Simulation summary

DFT (PBE) predicts that Ta2O5 (Cmmm) (+0.8% uniaxial strain along [100]) has a harmonic mean of the directional hole effective masses of 2.125 m0.

DFT (PBEsol) predicts that KBaZrNbO6 (F-43m) (biaxially strained by +0.8% in the (001) plane) (remark: doubtful) has a harmonic mean of the directional hole effective masses of 1.397 m0.

DFT (PBEsol) predicts that TaNbO5 (Pm) (+2% strain applied along the [001] axis) has a harmonic mean of the directional hole effective masses of 1.823 m0.

DFT (PBEsol) predicts that Rb2LuAgI6 (Fm-3m) has a harmonic mean of the directional hole effective masses of 0.467 m0.

DFT (PBEsol) predicts that CoAlO3 (R-3) (under 3 GPa) (remark: doubtful) has a harmonic mean of the directional hole effective masses of 4.178 m0.

rev-vdW-DF2 gives zinc diiodide (ZnI2) (R-3m) a harmonic mean of the directional hole effective masses of 0.675 m0.

DFT (LDA) gives ordered CuI0.25Cl0.75 (P-43m) a harmonic mean of the directional hole effective masses of 0.533 m0.

PBE+D3(BJ) predicts that Al4TeSeS2 (P3m1) has a harmonic mean of the directional hole effective masses of 0.302 m0, a G_VRH of 19.30 GPa, a polycrystalline Young's modulus (Hill) of 47.93 GPa, a C11 of 95.59 GPa and a C12 of 25.40 GPa.

DFT (PBEsol) predicts that RbCuMnS2 (I-4m2) ((100) biaxial strain, ε∥ = +1%, ε⊥ = 0) has a harmonic mean of the directional hole effective masses of 1.083 m0, a highest spin moment of any atom of 3.631 μ_B, an energy relative to the unstrained structure of 1.013 meV atom⁻¹ and an average in-plane normal stress (+ tensile, − compressive) of 0.923 GPa.

DFT (PBEsol) predicts that Pb2HfSnO6 (P4mm) has a harmonic mean of the directional hole effective masses of 0.916 m0.

revPBE gives ordered Mg0.5Zn0.5O (P3m1) (remark: doubtful) a harmonic mean of the directional hole effective masses of 0.783 m0.

DFT (PBEsol) predicts that MgZn4S4Se (R3m) (biaxially strained by +0.75% in the (10-10) plane) has a harmonic mean of the directional hole effective masses of 0.400 m0, an energy relative to the unstrained structure of 0.731 meV atom⁻¹ and an average in-plane normal stress (+ tensile, − compressive) of 0.888 GPa.

DFT (PBEsol) gives AgP2 (P21/c) a harmonic mean of the directional hole effective masses of 0.283 m0.

LDA+SOC predicts that SnZnS2 (Cm) has a harmonic mean of the directional hole effective masses of 0.324 m0.

TPSS gives SnGe3Si2N8 (Pm) (-1.5% uniaxial strain along [100]) (remark: doubtful) a harmonic mean of the directional hole effective masses of 1.596 m0.

DFT (r2SCAN) predicts that ZnTe (F-43m) has a harmonic mean of the directional hole effective masses of 0.228 m0. When ZnTe (F-43m) is measured, the hole mass is 0.65 m_e (298 K).

DFT (LDA) predicts that 8H-zinc sulphide (biaxially strained by +1.6% in the (0001) plane) has a harmonic mean of the directional hole effective masses of 0.366 m0. Experiment gives unstrained ZnS (wurtzite, P63mc) a hole mass of 0.6 m_e.

DFT (PBE) predicts that Sr2TiSnO6 (Fm-3m) (remark: doubtful) has a harmonic mean of the directional hole effective masses of 1.095 m0.

PBE+rVV10L gives LuNaSSe (I41md) (+1.5% uniaxial strain along [110]) a harmonic mean of the directional hole effective masses of 0.423 m0.

optB88-vdW predicts that Ca2BiTaO6 (I4/m) (at 4 GPa) has a harmonic mean of the directional hole effective masses of 0.526 m0.

optB86b-vdW gives WMoS2Se2 (P3m1) (biaxially strained by +1.5% in the (0001) plane) a harmonic mean of the directional hole effective masses of 0.723 m0.

DFT (PBEsol) gives Sr2ZrSnO6 (Pmm2) (remark: doubtful) a harmonic mean of the directional hole effective masses of 1.346 m0.

DFT (PBEsol) gives Pb3HfZr2S9 (Cmmm) (remark: doubtful) a harmonic mean of the directional hole effective masses of 0.777 m0.

DFT (PBE) predicts that Zn2STe (R3m) (remark: doubtful: the gap is so narrow that the bands may be inverted) has a harmonic mean of the directional hole effective masses of 0.187 m0.